Simulation summary

dried a-SiO2 with strained, exposed Si sites and 1.4 free OH/nm², aniline adsorbed, surface cell area 1.45 nm² by HSE06-D3(BJ)//r2SCAN+rVV10 (remark: not checked against measurements; one patch of a glass that a learned potential made; the slab has a lower form) -> molecular adsorption energy (negative if bound) -1.85 eV